At the PBEsol on HSE06 geometries level, a silicon–vacancy defect pair (SiB–VN) in h-boron nitride (space group P6₃/mmc) (at the measured lattice, charge -1, spin 1/2, about C2 symmetry, nucleus: B with 3 N at 1.45 to 1.48 Å, 3.58 Å from the atom with the most spin) shows an isotropic ¹¹B hyperfine coupling a of 0.88 MHz, an axial ¹¹B hyperfine coupling b (A∥ = a + 2b) of 1.46 MHz, a quadrupole coupling eQVzz/h of ¹¹B of 3.27 MHz and a net spin on the atom (in its Voronoi cell) of 0.020 electrons.